Computed values

Compound	Case	Functional	Remark	Kinetic energy retained by the reflected xenon [eV]	Final-to-initial energy ratio of scattered Xe [%]	Outgoing angle of the reflected xenon atom with respect to the surface normal [deg]	Scattering angle of reflected Xe relative to the incident direction [deg]
monoclinic-phase HfO2(-111) without adsorbates	one impact of a neutral 50 eV Xe atom, at normal incidence, lateral offsets 0.80 Å from O (1.2 Å down from the top) and 1.59 Å from Hf (1.2 Å down from the top), surface at 0 K	r²SCAN molecular dynamics	not checked against measurements; one trajectory, not a mean	3.23	6.5	12	168